Calculated properties

a free-standing (011) film of 8 cation layers cut from polar orthorhombic (Pca21) HfO2 (polar axis c, 1×2 cell, with 1 × (OH⁻ added on the positive face and H⁺ added on the negative face) per 74 Å² cell) was studied in one-shot HSE06 on r2SCAN+rVV10 orbitals and geometries (remark: not checked against measurements; includes the effect of the field from its faces' net charge), where its slab energy in excess of the bulk crystal and free H2O at 0 K, divided by the total area of both surfaces equals 1.405 J m⁻² and its E_rel w.r.t. monoclinic P21/c bulk and H2O(g) at 0 K equals 478.8 meV per cation.